Relaxed structures from a DFT study of cyclo[C(CH)CHCHCHCH] adsorbed on Hf/N-terminated HfN(100)

They can include metastable forms and reference structures, such as a clean host or a free molecule. Learned potentials proposed many of the starting structures, and made any amorphous part.

A slab (C6H5Hf40N40), relaxed in rev-vdW-DF2 with the first 40 atoms held:
91
Lattice="10.1277 0 0 0 10.1277 0 0 0 22.5" pbc="T T F"
N 0.01 0 6
Hf 5.074 0 6
N 3.048 1.013 6
Hf 8.112 1.013 6
Hf 1.023 2.026 6
N 6.087 2.026 6
Hf 4.061 3.038 6
N 9.125 3.038 6
N 2.035 4.051 6
Hf 7.099 4.051 6
Hf 0.01 5.064 6
N 5.074 5.064 6
Hf 3.048 6.077 6
N 8.112 6.077 6
N 1.023 7.089 6
Hf 6.087 7.089 6
N 4.061 8.102 6
Hf 9.125 8.102 6
Hf 2.035 9.115 6
N 7.099 9.115 6
Hf 0.01 0 8.265
N 5.074 0 8.265
Hf 3.048 1.013 8.265
N 8.112 1.013 8.265
N 1.023 2.026 8.265
Hf 6.087 2.026 8.265
N 4.061 3.038 8.265
Hf 9.125 3.038 8.265
Hf 2.035 4.051 8.265
N 7.099 4.051 8.265
N 0.01 5.064 8.265
Hf 5.074 5.064 8.265
N 3.048 6.077 8.265
Hf 8.112 6.077 8.265
Hf 1.023 7.089 8.265
N 6.087 7.089 8.265
Hf 4.061 8.102 8.265
N 9.125 8.102 8.265
N 2.035 9.115 8.265
Hf 7.099 9.115 8.265
Hf 8.128 0.978 10.511
Hf 1.014 2.015 10.526
Hf 4.061 3.057 10.534
Hf 7.089 4.035 10.53
Hf 0.028 5.091 10.533
Hf 3.02 6.09 10.537
Hf 6.09 7.098 10.518
Hf 9.147 8.112 10.497
Hf 2.002 9.103 10.522
Hf 5.088 10.125 10.512
N 0.013 0.002 10.615
N 3.051 1.014 10.577
N 6.095 2.006 10.562
N 9.121 3.041 10.581
N 2.03 4.047 10.573
N 5.068 5.083 10.554
N 8.111 6.07 10.563
N 1.017 7.096 10.612
N 4.058 8.105 10.573
N 7.103 9.108 10.583
N 9.048 8.046 12.627
Hf 3.061 1.031 12.707
N 8.113 1.016 12.726
Hf 6.09 2.032 12.72
Hf 9.114 3.016 12.727
Hf 2.036 4.076 12.725
Hf 5.082 5.041 12.705
Hf 8.089 6.056 12.699
Hf 4.072 8.096 12.709
N 2.139 9.141 12.717
N 1.026 2.021 12.831
N 0.007 5.084 12.847
N 3.026 6.097 12.847
N 6.082 7.088 12.837
Hf 7.125 9.13 12.845
N 5.069 10.122 12.816
N 4.052 3.045 12.869
N 7.106 4.041 12.866
Hf 0.94 7.194 13.012
Hf 0.011 10.1 12.954
C 0.419 8.543 14.758
H 1.33 9.027 15.174
C 7.963 8.957 15.193
C 9.388 9.299 15.197
H 7.613 7.929 15.333
C 9.427 0.574 15.551
C 7.223 10.103 15.63
H 0.224 1.129 15.732
C 8.119 1.039 15.829
H 6.157 10.116 15.859
H 7.854 2.037 16.178

A slab (C6H5Hf40N40), relaxed in rev-vdW-DF2 with the first 40 atoms held:
91
Lattice="10.1277 0 0 0 10.1277 0 0 0 22.5" pbc="T T F"
N 0.01 0 6
Hf 5.074 0 6
N 3.048 1.013 6
Hf 8.112 1.013 6
Hf 1.023 2.026 6
N 6.087 2.026 6
Hf 4.061 3.038 6
N 9.125 3.038 6
N 2.035 4.051 6
Hf 7.099 4.051 6
Hf 0.01 5.064 6
N 5.074 5.064 6
Hf 3.048 6.077 6
N 8.112 6.077 6
N 1.023 7.089 6
Hf 6.087 7.089 6
N 4.061 8.102 6
Hf 9.125 8.102 6
Hf 2.035 9.115 6
N 7.099 9.115 6
Hf 0.01 0 8.265
N 5.074 0 8.265
Hf 3.048 1.013 8.265
N 8.112 1.013 8.265
N 1.023 2.026 8.265
Hf 6.087 2.026 8.265
N 4.061 3.038 8.265
Hf 9.125 3.038 8.265
Hf 2.035 4.051 8.265
N 7.099 4.051 8.265
N 0.01 5.064 8.265
Hf 5.074 5.064 8.265
N 3.048 6.077 8.265
Hf 8.112 6.077 8.265
Hf 1.023 7.089 8.265
N 6.087 7.089 8.265
Hf 4.061 8.102 8.265
N 9.125 8.102 8.265
N 2.035 9.115 8.265
Hf 7.099 9.115 8.265
Hf 5.038 0.012 10.528
Hf 8.134 1.028 10.515
Hf 1.027 2.01 10.483
Hf 4.044 3.005 10.505
Hf 7.122 4.039 10.541
Hf 10.122 5.026 10.531
Hf 3.056 6.087 10.522
Hf 6.093 7.08 10.541
Hf 9.133 8.103 10.531
Hf 2.042 9.162 10.523
N 3.052 1.014 10.597
N 6.088 2.022 10.579
N 9.131 3.026 10.617
N 2.039 4.059 10.561
N 5.072 5.04 10.564
N 8.12 6.071 10.56
N 1.027 7.087 10.588
N 4.055 8.114 10.565
N 7.098 9.126 10.582
N 0.003 10.126 10.617
N 1.096 2.052 12.57
N 8.023 0.985 12.735
Hf 6.055 2.018 12.719
Hf 2.06 4.016 12.722
Hf 5.074 5.09 12.701
Hf 8.105 6.05 12.718
Hf 1.02 7.082 12.718
Hf 4.063 8.115 12.712
Hf 7.107 9.086 12.711
N 5.062 0.003 12.807
N 4.087 3.047 12.753
N 0.015 5.037 12.844
N 2.033 9.102 12.766
Hf 0.024 0.067 12.874
N 7.117 4.025 12.854
N 3.044 6.077 12.853
N 6.089 7.086 12.877
N 9.136 8.112 12.861
Hf 9.187 2.936 13.004
Hf 2.985 1.071 13.267
C 9.903 1.626 14.732
C 2.225 2.466 15.147
C 1.164 1.468 15.18
H 2.015 3.546 15.199
H 9.195 1.032 15.347
C 1.848 0.246 15.509
C 3.479 1.862 15.517
H 1.364 9.397 15.569
C 3.232 0.476 15.713
H 4.412 2.386 15.716
H 3.972 9.863 16.014

A slab (C6H5Hf40N40), relaxed in rev-vdW-DF2 with the first 40 atoms held:
91
Lattice="10.1277 0 0 0 10.1277 0 0 0 22.5" pbc="T T F"
N 0.01 0 6
Hf 5.074 0 6
N 3.048 1.013 6
Hf 8.112 1.013 6
Hf 1.023 2.026 6
N 6.087 2.026 6
Hf 4.061 3.038 6
N 9.125 3.038 6
N 2.035 4.051 6
Hf 7.099 4.051 6
Hf 0.01 5.064 6
N 5.074 5.064 6
Hf 3.048 6.077 6
N 8.112 6.077 6
N 1.023 7.089 6
Hf 6.087 7.089 6
N 4.061 8.102 6
Hf 9.125 8.102 6
Hf 2.035 9.115 6
N 7.099 9.115 6
Hf 0.01 0 8.265
N 5.074 0 8.265
Hf 3.048 1.013 8.265
N 8.112 1.013 8.265
N 1.023 2.026 8.265
Hf 6.087 2.026 8.265
N 4.061 3.038 8.265
Hf 9.125 3.038 8.265
Hf 2.035 4.051 8.265
N 7.099 4.051 8.265
N 0.01 5.064 8.265
Hf 5.074 5.064 8.265
N 3.048 6.077 8.265
Hf 8.112 6.077 8.265
Hf 1.023 7.089 8.265
N 6.087 7.089 8.265
Hf 4.061 8.102 8.265
N 9.125 8.102 8.265
N 2.035 9.115 8.265
Hf 7.099 9.115 8.265
Hf 5.102 0 10.534
Hf 8.114 1.004 10.484
Hf 0.995 2.009 10.534
Hf 4.06 3.033 10.529
Hf 7.101 4.03 10.511
Hf 0.012 5.052 10.52
Hf 3.058 6.072 10.539
Hf 6.097 7.107 10.53
Hf 9.118 8.131 10.515
Hf 2.02 9.12 10.532
N 3.051 1.011 10.582
N 6.078 2.026 10.582
N 9.124 3.042 10.58
N 2.026 4.037 10.56
N 5.089 5.062 10.56
N 8.115 6.074 10.575
N 1.018 7.089 10.57
N 4.063 8.107 10.578
N 7.107 9.118 10.611
N 0.004 10.127 10.609
N 8.085 1.093 12.552
Hf 3.035 1.007 12.726
Hf 2.042 4.056 12.709
Hf 5.066 5.048 12.712
Hf 8.11 6.058 12.713
Hf 1.041 7.077 12.709
N 9.152 8.023 12.745
Hf 4.083 8.086 12.726
N 1.016 2.003 12.835
N 7.096 4.059 12.763
N 0.01 5.057 12.839
N 5.083 10.115 12.832
Hf 6.094 2.038 12.854
N 4.056 3.026 12.855
Hf 9.107 3.034 12.852
N 3.054 6.077 12.873
N 6.106 7.102 12.855
N 2.02 9.116 12.852
Hf 7.174 9.16 12.95
Hf 10.053 10.116 12.953
C 8.501 9.994 14.692
C 8.04 1.211 15.141
C 6.677 1.652 15.311
C 8.842 2.4 15.311
H 5.853 0.95 15.479
H 9.923 2.356 15.485
H 8.732 9.281 15.509
C 6.675 3.033 15.73
C 7.99 3.487 15.732
H 5.796 3.604 16.033
H 8.329 4.479 16.035

A slab (C6H5Hf40N40), relaxed in rev-vdW-DF2 with the first 40 atoms held:
91
Lattice="10.1277 0 0 0 10.1277 0 0 0 22.5" pbc="T T F"
N 0.01 0 6
Hf 5.074 0 6
N 3.048 1.013 6
Hf 8.112 1.013 6
Hf 1.023 2.026 6
N 6.087 2.026 6
Hf 4.061 3.038 6
N 9.125 3.038 6
N 2.035 4.051 6
Hf 7.099 4.051 6
Hf 0.01 5.064 6
N 5.074 5.064 6
Hf 3.048 6.077 6
N 8.112 6.077 6
N 1.023 7.089 6
Hf 6.087 7.089 6
N 4.061 8.102 6
Hf 9.125 8.102 6
Hf 2.035 9.115 6
N 7.099 9.115 6
Hf 0.01 0 8.265
N 5.074 0 8.265
Hf 3.048 1.013 8.265
N 8.112 1.013 8.265
N 1.023 2.026 8.265
Hf 6.087 2.026 8.265
N 4.061 3.038 8.265
Hf 9.125 3.038 8.265
Hf 2.035 4.051 8.265
N 7.099 4.051 8.265
N 0.01 5.064 8.265
Hf 5.074 5.064 8.265
N 3.048 6.077 8.265
Hf 8.112 6.077 8.265
Hf 1.023 7.089 8.265
N 6.087 7.089 8.265
Hf 4.061 8.102 8.265
N 9.125 8.102 8.265
N 2.035 9.115 8.265
Hf 7.099 9.115 8.265
Hf 8.085 0.974 10.507
Hf 1.03 2.026 10.52
Hf 4.061 3.027 10.538
Hf 7.103 4.064 10.523
Hf 0.013 5.103 10.511
Hf 3.03 6.085 10.541
Hf 6.114 7.118 10.527
Hf 9.108 8.1 10.482
Hf 2.017 9.086 10.532
Hf 5.093 10.108 10.539
N 0.009 0.006 10.561
N 3.044 0.988 10.571
N 6.094 2.024 10.567
N 9.124 3.035 10.576
N 2.028 4.057 10.556
N 5.077 5.075 10.584
N 8.117 6.074 10.615
N 1.014 7.093 10.616
N 4.061 8.098 10.586
N 7.089 9.115 10.598
N 9.099 8.175 12.571
Hf 3.031 1.025 12.712
Hf 6.075 1.99 12.716
Hf 9.128 3.039 12.698
Hf 2.051 4.041 12.701
N 0.037 4.985 12.73
Hf 5.084 5.04 12.719
Hf 4.063 8.1 12.732
Hf 10.094 10.119 12.722
N 8.1 1.033 12.752
N 7.113 4.063 12.849
N 6.068 7.082 12.774
N 2.018 9.099 12.844
N 5.076 10.114 12.823
N 1.01 2.017 12.852
N 4.07 3.033 12.875
N 3.032 6.082 12.856
Hf 8.165 6.133 12.872
Hf 0.913 7.078 13.002
Hf 7.175 9.096 13.274
C 9.565 6.868 14.732
C 8.601 7.878 15.182
C 8.751 9.326 15.151
H 9.736 9.816 15.204
H 9.516 5.943 15.345
C 7.215 7.68 15.512
C 7.51 9.957 15.525
H 6.733 6.702 15.573
H 7.362 0.887 15.729
C 6.558 8.919 15.721
H 5.522 9.057 16.025

A slab (C6H5Hf40N40), relaxed in rev-vdW-DF2 with the first 40 atoms held:
91
Lattice="10.1277 0 0 0 10.1277 0 0 0 22.5" pbc="T T F"
N 0.01 0 6
Hf 5.074 0 6
N 3.048 1.013 6
Hf 8.112 1.013 6
Hf 1.023 2.026 6
N 6.087 2.026 6
Hf 4.061 3.038 6
N 9.125 3.038 6
N 2.035 4.051 6
Hf 7.099 4.051 6
Hf 0.01 5.064 6
N 5.074 5.064 6
Hf 3.048 6.077 6
N 8.112 6.077 6
N 1.023 7.089 6
Hf 6.087 7.089 6
N 4.061 8.102 6
Hf 9.125 8.102 6
Hf 2.035 9.115 6
N 7.099 9.115 6
Hf 0.01 0 8.265
N 5.074 0 8.265
Hf 3.048 1.013 8.265
N 8.112 1.013 8.265
N 1.023 2.026 8.265
Hf 6.087 2.026 8.265
N 4.061 3.038 8.265
Hf 9.125 3.038 8.265
Hf 2.035 4.051 8.265
N 7.099 4.051 8.265
N 0.01 5.064 8.265
Hf 5.074 5.064 8.265
N 3.048 6.077 8.265
Hf 8.112 6.077 8.265
Hf 1.023 7.089 8.265
N 6.087 7.089 8.265
Hf 4.061 8.102 8.265
N 9.125 8.102 8.265
N 2.035 9.115 8.265
Hf 7.099 9.115 8.265
Hf 8.11 1.008 10.533
Hf 1.035 2.002 10.51
Hf 4.06 3.021 10.518
Hf 7.114 4.056 10.526
Hf 0.018 5.086 10.524
Hf 3.038 6.116 10.512
Hf 6.067 7.108 10.539
Hf 9.15 8.096 10.535
Hf 2.04 9.102 10.495
Hf 5.044 10.113 10.53
N 0.007 0 10.589
N 3.049 1.015 10.591
N 6.079 2.019 10.555
N 9.148 3.034 10.552
N 2.035 4.052 10.562
N 5.072 5.064 10.57
N 8.105 6.087 10.565
N 1.024 7.092 10.588
N 4.056 8.104 10.649
N 7.102 9.117 10.583
N 2.005 9.176 12.62
Hf 6.11 2.041 12.701
Hf 9.108 3.037 12.694
Hf 2.036 4.04 12.696
Hf 5.091 5.06 12.704
N 3.086 5.984 12.699
Hf 8.121 6.063 12.717
Hf 7.093 9.118 12.724
Hf 0.042 0.004 12.797
N 5.101 0.01 12.785
N 1.022 2.049 12.766
N 4.066 3.043 12.82
N 0.019 5.065 12.832
N 9.128 8.092 12.843
Hf 3.066 1.016 12.873
N 8.118 1.001 12.867
N 7.104 4.059 12.87
N 6.058 7.103 12.856
Hf 1.06 7.075 12.954
Hf 3.915 8.127 12.982
C 2.27 7.456 14.772
H 3.075 6.807 15.175
C 2.256 8.806 15.271
C 3.397 9.671 15.29
C 2.95 0.92 15.386
H 4.43 9.342 15.446
C 1.094 9.668 15.355
C 1.532 0.874 15.486
H 0.082 9.299 15.546
H 0.898 1.741 15.673
H 3.555 1.766 15.719
